When tetragonal ZrTaIr₂(110) (P4/mmm) (film thickness 10.5 Å) is calculated with r²SCAN+SOC, the surface energy per unit area is 2.44 J/m^2.